Calculated properties

formula & theory & remark & harmonic phonon specific heat at 100 K [kJ/(kg K)] & harmonic phonon specific heat at 150 K [kJ/(kg K)] & harmonic phonon specific heat at 200 K [kJ/(kg K)] & harmonic phonon specific heat at 250 K [kJ/(kg K)] & harmonic phonon specific heat at room temperature [kJ/(kg K)] & harmonic phonon specific heat at 400 K [kJ/(kg K)] \\
\hline
amorphous Si91Ca9 oxynitride with 12% N & r2SCAN+rVV10 & a learned potential made the glass; the cells have voids & 0.253 & 0.403 & 0.529 & 0.636 & 0.726 & 0.862 \\